First-principles data

formula & space group & case & method & remark & result \\
\hline
rutile SnO$_{2}$ & - & $\mathrm{S_{O}}$ defect, charge 0, atom: Sn with 5 O at 1.94 to 2.12 Å and 1 S at 2.31 Å, 2.3 Å from the defect & PBEsol ΔSCF on r²SCAN geometries & such values missed their lab check, which had only other elements & Sn 3d core-level shift (CLS) referenced to the ideal bulk crystal -0.05 eV \\
SiBr$_{2}$* on Si-terminated Mo$_{5}$Si$_{3}$(110) & - & - & r²SCAN+rVV10//rev-vdW-DF2 & the same calculation in rev-vdW-DF2 missed its lab check on binding energies & Gibbs adsorption energy within the harmonic approximation at 200 °C and 10 Pa -1.62 eV; Gibbs adsorption energy within the harmonic approximation at 300 °C and 10 Pa -1.35 eV; Gibbs adsorption energy within the harmonic approximation at 400 °C and 10 Pa -1.09 eV \\
half-monolayer (2×1) phase of O in triply coordinated sites on Mo(110) & - & surface O atom (bonded to 3 Mo, and to Si of the adsorbate; 0.3 Å above the adsorbate-free surface's top heavy atom) beside the adsorbed product of the step SiMe3(NMe2) → SiMe3* + NMe2*, coverage = 0.89/nm2 & PBEsol ΔSCF on r²SCAN+rVV10 geometries & its lab check passed, but had no case like this; the product may have lower forms & BE(O 1s) relative to the Fermi edge with single-line experimental calibration 531.55 eV \\
baddeleyite-type HfO$_{2}$ & - & $\mathrm{P_{O}}$ defect, oxygen site having 3 hafnium neighbours, mean distance 2.08 Å, excess of spin-up over spin-down worth 1 μB at charge +2 and 0 μB at charge +1, charge +1 relaxed to a metastable form & HISS & it has rearranged away from the named sites; one charge is never the lowest (negative U); such values missed their lab check & E$_{em}$^vert (e⁻ capture, initial q = +2) 2.32 eV; vertical photoionization energy for electron emission from charge state +1 4.40 eV \\
SrF2(111) & - & reaction Sr* + 2 F* + CH4(g) → Sr vacancy + SrF(CH3)(g) + HF(g) at a top Sr atom (originally bonded to 7 F), 1.29 nm² cell & rev-vdW-DF2//r²SCAN+rVV10 & r2SCAN+rVV10 missed its lab check on which materials etch & energy of the overall reaction per atom removed 8.92 eV \\
CH$_{3}$ on the Sc/Si-terminated ScSi(010) surface (c < a < b setting) & - & - & rev-vdW-DF2 & this method missed its lab check on binding energies; the program warned about an electronic state & Gibbs adsorption energy within the harmonic approximation at 200 °C and 10 Pa -1.16 eV; Gibbs adsorption energy within the harmonic approximation at 300 °C and 10 Pa -0.93 eV; Gibbs adsorption energy within the harmonic approximation at 400 °C and 10 Pa -0.71 eV \\
gaseous SiMe2(OSiH3)⁺ & - & singlet, cation of: dimethyl(siloxo)silicon & ωB97X-D3(BJ) & - & centre-to-ligand Si–C distance 1.820 Å; centre-to-ligand Si–O distance 1.564 Å; C-Si-C angle (at the central atom) 123 degrees; smallest C-Si-O angle (at the central atom) 117 degrees; largest C-Si-O angle (at the central atom) 120 degrees \\
α-quartz SiO$_{2}$ & P3$_{2}$21, #154 & $\mathrm{Fe_{Si}}$ defect, charge -2, spin 2, about C2 symmetry, nucleus: Si with 4 O at 1.56 to 1.65 Å, 3.11 Å from the atom with the most spin, mean of 2 alike & r²SCAN on HSE06 geometries & the isotropic part lacks core polarization & isotropic part of the ²⁹Si hyperfine tensor -4.69 MHz; axial component b of the ²⁹Si hyperfine tensor (A∥ = a + 2b) -0.53 MHz \\
4H-SiC & P6$_{3}$mc, #186 & $\mathrm{Pt_{i}}$ defect, total magnetic moment 0 μB for q = 0 and 1 μB for q = -1 & HSE & - & charge-state transition level (0/−) referenced to the VBM 2.83 eV; charge-state transition level (0/−) under the CBM 0.31 eV \\
a Ga vacancy near the interface of Al2O3 on GaN(0001) & - & 3.4 Å into the GaN from interface 1, the Ga face, (0001), of GaN against Al2O3, at a site bonded to 4 N & HSE & one site in one model; a metastable level; this method missed its lab check & defect level above the GaN VBM for a change of charge from -1 to -2 with atoms frozen in the initial-state geometry 2.45 eV; E$_{rel}$ (q: -1 → -2, after the vertical transition) 0.63 eV; defect level above the GaN VBM for a change of charge from -2 to -1 with atoms frozen in the initial-state geometry 1.24 eV; E$_{rel}$ (q: -2 → -1, after the vertical transition) 0.58 eV; ΔQ (-1/-2) 1.8 amu^½ Å \\
a-HfO$_{2}$-coated WS$_{2}$ monolayer & - & O atom (bonded to 3 Hf at 2.15 to 2.31 Å; 0.0 Å from the defect's centre; 2.0 Å into the amorphous HfO2 from the interface) at an O dangling bond (backed by three Hf) (charge -1; 2.0 Å into the amorphous HfO2 from the interface) in a stack & PBEsol ΔSCF on HSE06+D3(BJ) geometries & atoms' shifts narrowly missed their lab check; one small model of the interface & O 1s XPS peak shift toward higher binding energy from the average position inside the amorphous HfO$_{2}$ before the defect is introduced -0.67 eV; initial-state contribution to the O 1s core-level shift relative to the mean line position inside defect-free amorphous HfO$_{2}$ -0.44 eV; final-state shift ΔE$_{FS}$(O 1s) vs. the mean line inside a-HfO$_{2}$ without the defect -0.23 eV \\
tetragonal WSi$_{2}$ & I4/mmm, #139 & C11b structure, uniaxial tension along [110], all other stress components relaxed & RPBE & past the first instability in r2SCAN & true stress at 27.5% elongation 38.3 GPa \\
SiO2 on Si(110) & - & Si atom (bonded to 3 Si at 2.35 to 2.41 Å; 3.5 Å from the defect's centre; 8.4 Å into the Si from the interface) at a Si vacancy (charge -2; 6.7 Å into the Si from the interface) in a stack & HSE & one small model of the interface & q$_{IAO}$(Si) in the ground state -0.11 e \\
amorphous oxide of Ga and Zn in the atomic ratio 5:1 & - & H atom (of a hydroxyl; nearest O at 0.975 and 2.02 Å; its O has Ga at 1.88 Å (which has 4 O), Ga at 2.00 Å (5 O)) at interstitial H (charge -1; as a hydroxyl; nearest metals Ga at 2.4 Å, Ga at 2.6 Å, Ga at 2.6 Å, Ga at 2.8 Å and Zn at 2.8 Å) & r²SCAN & such values missed their lab check, which had only other elements; a learned potential made the glass; it may ionize in a larger cell; metals trap two of the electrons, and in HSE06 such forms are almost never as stable as charge +1; includes a lasting rearrangement of the glass & C_Q(²H) 0.262 MHz; quadrupolar asymmetry 0.08 \\
CrB-type CaSi & Cmcm & - & RPBE + Boltzmann transport & the same calculation in r2SCAN missed its lab check & ρ$_{a}$(373 K), phonon-limited 51.8 μΩ cm; phonon-limited electrical resistivity along b at 373 K 83.5 μΩ cm; electron-phonon resistivity at 373 K along [001] 31.1 μΩ cm; ρ$_{ph}$,avg at 373 K (average over directions) 47.3 μΩ cm \\
gaseous TaO & - & name: tantalum monoxide & ωB97M-V without VV10//ωB97X-D3(BJ) & not checked against measurements & mean static electronic polarizability ⟨α⟩ 10.7 Å3 \\
Ce_Al at the 180° (10-10) domain wall in wurtzite AlN & - & zigzag-type IDB*, defect charge state +1, defect coverage of one per 93 Å² of wall & r²SCAN+rVV10 & not checked against measurements; uncorrected for its images' field, which can attract the wall & trapping energy of the defect at the domain wall, positive if attractive 0.068 eV; magnitude of the energy change of the defect from one domain to the other 0.000 eV \\
AlN(10-10), with one NH2 on each top Al and one H on each top N, after adsorbing 6.5 HF per nm² & - & reaction HF(g) → HF(surface, split or whole), 0.93 nm² supercell & RPBE//r²SCAN+rVV10 & not checked against measurements & integral reaction energy at this coverage, averaged from zero coverage -1.31 eV; average reaction energy from 4.3 per nm² to this coverage -1.24 eV \\
Ge (Fd-3m) with Sn on 0.781% of the Ge sites (3.4×10²⁰ cm⁻³) & - & periodic array of neutral dopants, at the undoped r2SCAN lattice, no spin-orbit coupling, conduction band edge taken at L & HSE06 on r²SCAN geometries & this method missed its lab check; other states lie between the host-like edges; the band edge that is followed isn't the host's outermost in this method & calculated shift in bandgap energy from the undoped to the doped crystal (host-like band edges) -0.002 eV \\
diamond cubic Si & Fd-3m & N on Si's site next to Pt on Si's site, charge 0, spin 1/2, about C1 symmetry, nucleus: N with 3 Si at 1.88 Å and 1 Pt at 2.48 Å, part of the defect, 2.48 Å from the atom with the most spin & HSE & this charge is never the stable one & ¹⁴N HFC principal value A$_{ii}$ (lowest in magnitude) -0.87 MHz; intermediate-magnitude principal value of the ¹⁴N hyperfine tensor 1.49 MHz; ¹⁴N HFC tensor principal value of greatest magnitude -1.75 MHz; core-polarization contribution to the ¹⁴N isotropic hyperfine coupling constant -0.32 MHz \\
β-Si3N4(0001) with 6.0 OH and 6.0 NH per nm² & - & bis(dimethylamino)dimethylsilane adsorbed, 1.50 nm² cell, gas at 10 Pa & transition-state theory on ωB97M-V//r²SCAN+rVV10 & not checked against measurements; the slab has a lower form & common logarithm of the fraction of sites occupied by the intact molecule at equilibrium at 250 °C, disregarding reactions -5.5 \\
Ru(0001)/PtSi(010) contact with hcp Ru below and MnP-type PtSi above & - & bottom layer named first, 16:3 surface-cell coincidence, residual strain ≤ 2.5%, close-packed rows at 8° to those of the preceding crystal & PBEsol + SOC + Landauer transport & the same calculation in r2SCAN missed its lab check on sharp joins of pure metals; an idealized interface; a lower structure may exist & areal resistance 2.46 fΩ m²; 1 − T̄ for electrons incident from the lower Ru (T̄ = mean transmission probability) 85.1 %; mean electron reflection probability, upper PtSi side 36.9 %; conductance per area from the Landauer formula 0.2477 ×10¹⁵ S/m² \\
amorphous InGaZnO4 & - & O atom (bonded to 3 Ga; 3.52 Å from the defect) at an O vacancy holding one H (charge -1; as H on metal; the missing O was bonded to 2 Ga and 1 Zn; nearest metals Zn at 1.6 Å, Ga at 1.8 Å, Ga at 1.9 Å, Zn at 3.2 Å and In at 3.3 Å) & r²SCAN & not checked against measurements; a learned potential made the glass; it may ionize in a larger cell; metals trap two of the electrons, and in HSE06 such forms are almost never as stable as charge +1; without the cell's charged background, about 0.2 eV higher per unit of positive charge; with the core hole its sign may differ & O 1s binding energy shift without final-state effects, relative to the O average in the defect-free film 0.42 eV; initial-state oxygen 1s core-electron binding energy minus that of the same atom without the defect -0.04 eV \\
gaseous Si(vinyl)3 & - & name: trivinylsilicon & ωB97X-D3(BJ) & - & zero-point energy E$_{ZP}$ 3.494 eV \\
bare (111) face of copper & - & reaction HfCp(NMe2)3 → C11H22HfN3* + H* (by C-H scission; HfCp(NMe2)3 = (cyclopentadienyl)tris(dimethylamido)hafnium) at a full inhibitor layer of methanesulfonic acid (bound by MeSO3H → CH3SO3* + ½ H2; 5.4 per nm²), surface cell area 1.48 nm² & r²SCAN+rVV10 & a spectator ligand has slipped on or left its metal; an unconfirmed saddle; the inhibitors move aside, over an unknown barrier; the reference layer relaxed to a lower form & length of the reacting C–H bond in the transition-state structure 1.50 Å; length of the reacting H–Cu bond in the transition-state structure 2.74 Å; length of the reacting C–Cu bond in the transition-state structure 3.28 Å \\
near-surface O out-diffusion in Rh(111) & - & θ_O = 1.8 nm⁻², IS: lowest subsurface minimum at depth ≤ 2.15 Å, FS: lowest on-surface minimum & r²SCAN+rVV10 on rescaled rev-vdW-DF2 geometries & the slab may have a lower magnetic state & overall classical barrier height (ZPE excluded) 0.55 eV \\
the gas-phase ion-pair formation e⁻ + CrOCl → CrO⁺ + Cl⁻ + e⁻ & - & - & ωB97M-V//ωB97X-D3(BJ) & not checked against measurements & thermodynamic threshold energy at 0 K 8.78 eV \\
F-loss channel forming CuF⁻ in DEA to gaseous CuF$_{2}$ & - & - & r²SCAN-D4//ωB97X-D3(BJ) & not checked against measurements & thermodynamic threshold energy at 0 K 2.51 eV \\
cubic HfC & Fm-3m, #225 & Cu hopping between interstitial positions & optB86b-vdW on r²SCAN geometries & not checked against measurements & migration energy for three-dimensional diffusion 1.43 eV; highest saddle-point energy along the Cu diffusion path relative to bulk Cu 7.01 eV \\
bare RuAl(110) surface & - & surface Ru atom (bonded to 2 H, 6 Al and 4 Ru; 0.1 Å above the adsorbate-free surface's top heavy atom) beside reacted CoCp2 (split into C10H8Co (on Ru) and 2 × H (on Ru)), coverage = 1.00/nm2 & r²SCAN ΔSCF on r²SCAN+rVV10 geometries & its lab check passed, but had no case like this; its calibration, in a metal, may not carry over; other products may be lower & BE(Ru 3d5/2) relative to the Fermi edge with single-line experimental calibration 278.85 eV \\
MoSi$_{2}$ (C11b), (103)[010] symmetric tilt GB, Mo on Si site & - & minimum-energy site, area per antisite 0.99 nm² & r²SCAN & - & distance from the Mo antisite atom to the nearest Si atom 2.49 Å; shortest Mo-Mo bond length at the antisite atom 2.56 Å; QTAIM charge of the Mo antisite atom 0.38 e; Hirshfeld magnetic moment of the Mo antisite 0.00 μ_B; atomic volume of the Mo antisite from Voronoi tessellation 13.9 Å3 \\
reaction GaHBr$_{2}$⁺(g) → GaBr$_{2}$⁺(g) + H(g) & - & - & ωB97M-V//ωB97X-D3(BJ) & not checked against measurements & ΔE$_{diss}$(0 K) 0.86 eV \\